Computed values

With DFT (r2SCAN), we obtain for HfO2 (polar orthorhombic Pca2₁) doped with Y on 12.5% of the cation sublattice and charge-balanced by vacancies on 3.12% of O sites ((111) film with εxx = εyy = 0% in the film plane, one quasirandom Hf28Y4O62 supercell, monodomain, index 1 for the long axis, index 3 for the polarization direction relative to fluorite) (remark: not checked against measurements) a piezoelectric stress coefficient e33 of -0.61 C/m2, a piezoelectric stress coefficient e31 of -0.56 C/m2, a piezoelectric stress coefficient e32 of -0.98 C/m2, a piezoelectric stress coefficient e15 of 0.10 C/m2 and a piezoelectric stress coefficient e24 of 0.64 C/m2. Calculations on the reaction [C4H9O3P]H* + Ru(EtCp)(dmpd) → [C4H9O3P]Ru(EtCp)* + Hdmpd (Ru(EtCp)(dmpd) = (2,4-dimethylpentadienyl)(ethylcyclopentadienyl)ruthenium) at a full inhibitor layer of butylphosphonic acid (bound by BuPO3H2 + OH* → PC4H10O3* + H2O; 3.4 per nm²), less one molecule per cell, on a-SiO2 with a surface OH coverage of 4.1 per nm² (lateral cell area: 1.45 nm²) with optB88-vdW//r²SCAN+rVV10 (remark: not checked against measurements; from a constrained structure, not a true saddle; one patch of a glass that a learned potential made; the slab has a lower form) yield a transition-state energy relative to the separated reactants of -0.46 eV and a surface reaction barrier starting from the adsorbed state of 0.86 eV. With HSE06 at r²SCAN's lattice, we obtain for an oxygen atom occupying a carbon lattice site paired with the oxygen interstitial in 4H-carborundum (4H polytype, charge state +2, point group Cs) an O–C bond length at the defect of 1.440 Å and an average O–Si distance over 3 Si neighbors of the defect O atom closest to Si of 1.811 Å. Calculations on the aqueous cleavage of the Si-Si bond of Si(SiH3)2(OH)-SiH3 (a cluster model of silicon) by HF2⁻ (4 further explicit waters, etchant at 1 mol/L, associative path) with LC-ωPBE-D3(BJ)/SMD//B3LYP-D4 (remark: this method missed its lab check; no saddle was found, so a constrained structure stands in for it) yield a G(TS2) − G(separated reactants) for the Si–Si bond-breaking step at 25 °C of 91.4 kJ/mol. Calculations on aqueous Ge-Sn scission with HF2⁻ as the etching species (Ge(OH)3-SnH3 cluster for GeSn) (3 added explicit waters, c(etchant) = 1 mol/L, along the associative path) with ωB97M-V/SMD//B3LYP-D4 (remark: this method missed its lab check) yield a Gibbs free energy of association of the separated reactants into the reactant complex at 25 °C of 18.4 kJ/mol, a free energy of the Ge–F bond-forming transition state TS1 relative to the isolated reactants at 25 °C of 39.4 kJ/mol, a ΔG for forming the first intermediate, an adduct, from the separate reactants at 25 °C of 34.7 kJ/mol, a Gibbs free energy of TS2 (Ge–Sn bond cleavage) relative to the separated reactants at 25 °C of 109.8 kJ/mol, a ΔG(IM2) relative to isolated reactants (bond cleaved, new group on central atom, T = 25 °C) of 99.1 kJ/mol and a third transition-state free energy at 25 °C for germanium–fluorine bond formation with hydrogen transfer, referenced to infinitely separated reactants of 109.1 kJ/mol. With DFT (r2SCAN), we obtain for an O vacancy with added SH near the interface of amorphous Al2O3 on amorphous InGaZnO4 (0.6 Å into the amorphous Al2O3 from interface 1) (remark: one site in one model; a lower structure may be missing; the passivant doesn't stay bonded at the defect; includes a wider rearrangement of the stack; not checked against measurements) a binding energy with respect to the gas-phase SH radical (positive when bound) for EF at the conduction band edge of amorphous InGaZnO4 of 0.87 eV. With DFT (r2SCAN), we obtain for wurtzite Al0.75Sc0.25N with 2.08% Ca and 2.08% Hf on the cation sublattice (0 GPa, Al34Sc12HfCaN48 quasirandom supercell, single configuration, one polar domain) (remark: not checked against measurements) an elastic tensor component C11 of 316 GPa, an elastic tensor component C12 of 143 GPa, an elastic tensor component C13 of 126 GPa, an elastic tensor component C33 of 243 GPa and an elastic tensor component C44 of 101 GPa. With HSE06 ΔSCF on r²SCAN geometries, we obtain for a Zn atom (neighbours O at 1.91, 1.92, 1.96 and 2.14 Å; nearest metal In at 3.03 Å) in glassy InGaZnO4 (undefected host, quenched structure no. 1) (remark: not checked against measurements; a learned potential made the glass) a ΔBE(Zn 2p) relative to the Zn mean in the defect-free film of 0.46 eV.